Simulation summary

Al0.75Sc0.25N in the flat-layer P6_3/mmc-type hexagonal structure (planarity imposed), 8.33% of cation sites occupied by Y, lattice-matched in plane to wurtzite (0001), biaxially strained by +1%, one SQS supercell (Al32Sc12Y4N48) by HSE06 on r²SCAN+rVV10 geometries (remark: not checked against measurements) => energy relative to the wurtzite film 210.4 meV per formula unit
layered hexagonal ZnO, held flat, in-plane cell vectors of the wurtzite phase's (0001) plane scaled by -1% biaxial strain by LDA (remark: not checked against measurements) => energy relative to the wurtzite film 331.6 meV per formula unit
AlN in the flat-layer P6_3/mmc-type hexagonal structure (planarity imposed), 16.7% of cation sites occupied by Lu, lattice-matched in plane to wurtzite (0001), biaxially strained by -2%, one SQS supercell (Al40Lu8N48) by LDA (remark: not checked against measurements) => energy relative to the wurtzite film 507.0 meV per formula unit
layered hexagonal (held flat) GaN with Y on 8.33% of the cation sites, clamped to the wurtzite phase's (0001) plane at +3% biaxial strain, one quasi-random Ga44Y4N48 cell by LDA (remark: not checked against measurements) => energy relative to the wurtzite film 366.8 meV per formula unit